DFT results

formula	space group	case	method	remark	result
α-quartz SiO2	P3_221	N_O–Cu_i complex, charge +2, spin 1, about C1 symmetry, nucleus: Cu with 1 N at 1.85 Å and 2 O at 1.91 to 2.21 Å, part of the defect, 1.85 Å from the atom with the most spin	HSE	not checked against measurements	nuclear quadrupole coupling constant e²qQ/h of ⁶³Cu -50.3 MHz; EFG asymmetry parameter η 0.89
gaseous PbBr3	-	name: lead tribromide	ωB97M-V//ωB97X-D3(BJ)	-	Br 4p character of the excess-electron orbital in the relaxed anion 67 %; Pb 6s character of the excess-electron orbital in the relaxed anion 18 %; Pb 6p character of the excess-electron orbital in the relaxed anion 13 %; root-mean-square orbital radius r_rms of the excess electron (relaxed anion) 2.6 Å
MoN	Pnma	vacancy-mediated nickel diffusion, on the Mo site, paired with a V_Mo, axes b < c < a	RPBE on r2SCAN geometries	the same calculation in r2SCAN missed its lab check; the perfect host can distort, which makes this less sure	diffusion activation energy at constant vacancy concentration 1.86 eV
clean (111) surface of iridium	-	surface Ir atom (bonded to 9 Ir, and to S of the adsorbate; 0.1 Å above the adsorbate-free surface's top heavy atom; one of 3 alike) beside reacted SF4 (split into F3S (on Ir) and F (on Ir)), 0.98 nm⁻² coverage	RPBE ΔSCF on r2SCAN+rVV10 geometries	its lab check passed, but had no case like this; other products may be lower	EB(Ir 4f7/2) (EF = 0, calibrated to one experimental line) 60.43 eV; binding energy offset of the iridium 4f7/2 photoemission peak from the substrate's own peak -0.38 eV
CuCl(110)	-	ligand transfer Cl* + CF3COOH → CF3COO* + HCl, which hands CF3COO to a top Cu atom (originally bonded to 3 Cl), 1.60 nm² cell	HSE06-D3(BJ)//r2SCAN+rVV10	r2SCAN+rVV10 missed its lab check on barriers; no saddle was found; the ligand ends on another atom; the whole slab distorted, so it may not be the real surface	reaction barrier with respect to the adsorbed reactant 1.50 eV
HfNiGe	Pnma	r2SCAN-relaxed structure, b < a < c	HSE06 + Boltzmann transport with a constant mean free path	not checked against measurements; its Fermi surface is small, so slight doping could change this greatly	relative resistivity change in a transverse magnetic field (orbital effect, averaged over three axes, B times mean free path of 100 T nm) 4.1 %; relative resistivity change in a transverse magnetic field (orbital effect, averaged over three axes, B times mean free path of 1000 T nm) 170 %; longitudinal Lorentz-force magnetoresistance Δρ/ρ0 (three-axis mean, B × mean free path = 100 T nm) 0.84 %; longitudinal Lorentz-force magnetoresistance Δρ/ρ0 (three-axis mean, B × mean free path = 1000 T nm) 11 %
H–Si(100)(2×1) with one Si–H bond per dimer atom	-	I atom (in HfI3; bonded to Hf; one of 3 alike) of the adsorbed product of the step Si-H* + HfI4 → Si-HfI3* + HI, 0.85 nm⁻² coverage	r2SCAN ΔSCF on r2SCAN+rVV10 geometries	not checked against measurements; the product may have lower forms	I 3d5/2 CLS vs. Hf-bonded I in gas-phase HfI4 -1.31 eV; initial-state part of BE(I 3d5/2) − BE(3d5/2 of Hf-bonded I in HfI4 gas) -0.02 eV; screening contribution to the I 3d5/2 binding energy shift with respect to I bound to Hf in gaseous HfI4 -1.29 eV
AlH2(N(CH3)3)(ads) → AlH(N(CH3)3)(ads) + H(ads) on Al3Sc(111) (Al/Sc-terminated)	-	-	rev-vdW-DF2	this method missed its lab check	activation energy (Ea) relative to the adsorbed reactant state 0.39 eV
Ti:Hf0.5Zr0.5O2 in the antipolar Pbca phase, 6.25 cation% Ti	-	epitaxially strained to the (001) plane of the polar phase at +3% biaxial strain, in its own lowest-energy orientation, single Hf15Zr15Ti2O64 SQS	r2SCAN+rVV10	not checked against measurements	minimum pseudocubic lattice parameter 4.872 Å; intermediate edge length of the pseudocubic cell 5.169 Å; max(apc, bpc, cpc) 5.400 Å
the gas-phase dissociation WF(OH) → W(OH) + F	-	-	PBE0-D3(BJ)//ωB97X-D3(BJ)	not checked against measurements; a ground state's spin is unsure	bond strength (BDE, 0 K) 6.23 eV
Ba5Pb3	I4/mcm	r2SCAN-relaxed structure	LAK	the structure isn't fully relaxed	ballistic conductance per unit area across the (001) plane 0.0330 ×10¹⁵ S/m²; ballistic conductance per unit area across the (100) plane 0.0724 ×10¹⁵ S/m²; ballistic conductance per unit area across the (110) plane 0.0742 ×10¹⁵ S/m²; ballistic conductance per unit area across the (101) plane 0.0680 ×10¹⁵ S/m²; ballistic conductance per unit area across the (111) plane 0.0714 ×10¹⁵ S/m²
phosphorus on Al sites in the Al3Sc(111) / Ta-terminated WC-type TaN(0001) coincidence interface	-	substitutional solute on the Al sublattice at 3.6 Å from the interfacial plane, 0.87 nm² per solute, 1:4 supercell matching, rotation 0°, in-plane strain in TaN of -1.6% and -1.6%	r²SCAN	not checked against measurements; an idealized interface, with no sites tried inside the TaN	E_seg relative to a substitutional site in bulk Al3Sc (negative if bound) -0.36 eV
Br adsorbed on clean Cu(100), coverage 11.8 nm⁻²	-	periodic surface cell, 1.01 nm² in area	rev-vdW-DF2//r2SCAN+rVV10	a rebuilt layer, which a real surface needn't reach; r2SCAN+rVV10 missed its lab check on level shifts	WF 6.07 eV; Δφ vs. the unmodified surface 1.31 eV
isolated slab with 5 metal-atom layers built from bulk ferroelectric Pca21 HfO2 in the (111) orientation	-	polar axis: c, surface substitution: one O by 2 F, substitutions per face: 4, cell area: 45 Å²	r2SCAN+rVV10	not checked against measurements	effective coordination number CN_eff for cation plane 1, starting from the surface with positive polarization charge 6.4; effective coordination number CN_eff for cation plane 2, starting from the surface with positive polarization charge 6.6; effective coordination number CN_eff for cation plane 3, starting from the surface with positive polarization charge 6.6; effective coordination number CN_eff for cation plane 4, starting from the surface with positive polarization charge 6.2; effective coordination number CN_eff for cation plane 5, starting from the surface with positive polarization charge 6.4
substitutional In on the Sn site in a freestanding puckered SnS monolayer	-	-	r2SCAN+rVV10	-	preferred charge state when the Fermi level lies at the middle of the band gap -1 e
gas-phase ion-pair formation e⁻ + InMe2F → InMe2⁺ + F⁻ + e⁻	-	-	B2GP-PLYP-D3(BJ)//ωB97X-D3(BJ)	not checked against measurements	0 K thermochemical threshold energy 7.62 eV
AsH3 adsorbed on bare Ru(0001)	-	coverage 0.99 per nm², intact	rev-vdW-DF2	the same calculation in r2SCAN+rVV10 missed its lab check; at best metastable, as a reacted form is lower in r2SCAN+rVV10	energy of adsorption, negative when adsorption is favorable -1.26 eV
regular Si-Si bond with added N near the interface of nitrided SiO2 on Si(001)	-	1.2 Å from interface 1 on the Si side	HSE	one site in one model; this method missed its lab check	Et − Ev (0/-1), Si 0.25 eV
the gas-phase addition MoOCl3 + HCl → Mo(OH)Cl4	-	-	PW6B95-D3(BJ)//ωB97X-D3(BJ)	not checked against measurements	enthalpy change of the reaction at 298 K 1.1 kJ/mol
a shorted capacitor of tetragonal (P4mm) KNbO3 (001) between Pd(001) electrodes	-	16 cation planes thick, ending in NbO2 below and KO above, fcc Pd strained to fit the film, abrupt single-domain model, polarized toward the top interface	r2SCAN+rVV10	not checked against measurements	out-of-plane strain at the film centre with respect to bulk constrained to the same in-plane lattice 0.4 %; mean out-of-plane polar cation–anion displacement δz in the bulk crystal 0.14 Å
the reaction Al(CH3)3Cl* + RuCl3* → Al(CH3)2Cl* + Ru(CH3)Cl3* on Al-terminated RuAl(100)	-	-	RPBE//rev-vdW-DF2	this method puts whole depositions too far uphill; an adsorbate has partly split; a bond is so stretched that an adsorbate may be little more than its pieces	ΔE of reaction with adsorbates at infinite separation -0.41 eV
Al–ligand bond cleavage in Al(CH3CH(CH2)CH3)2* yielding Al(CH3CH(CH2)CH3)* and CH3CH(CH2)CH3* on the Al/Co-terminated CoAl(110) slab	-	-	optB88-vdW//rev-vdW-DF2	the same calculation in rev-vdW-DF2 missed its lab check	activation energy (Ea) relative to the adsorbed reactant state 0.32 eV
gaseous MnO3	-	name: manganese trioxide	binary-encounter-Bethe (BEB) theory on Hartree-Fock orbitals with an ωB97M-V threshold	not checked against measurements; its ionization threshold is unsure; Hartree-Fock's electronic state may differ from DFT's	ionization rate constant Kiz for Maxwellian electrons at Te = 2 eV 2.6e-17 m³/s; ionization rate constant Kiz for Maxwellian electrons at Te = 3 eV 3.6e-16 m³/s; ionization rate constant Kiz for Maxwellian electrons at Te = 5 eV 3.6e-15 m³/s; ionization rate constant Kiz for Maxwellian electrons at Te = 10 eV 2.6e-14 m³/s
fully strained (unrelaxed in-plane) epitaxial Ag layer on Pt(111)	-	2 monolayers	r2SCAN+rVV10	the slab's magnetism may be an artefact	WF 4.67 eV; shortest bond from the contact layer to a substrate Pt atom 2.85 Å; mean Bader charge per first-layer atom 0.13 e; abs(ms) per atom in the topmost layer, Hirshfeld partitioning 0.00 μB; d-band center of the topmost atomic layer (EF = 0) -4.54 eV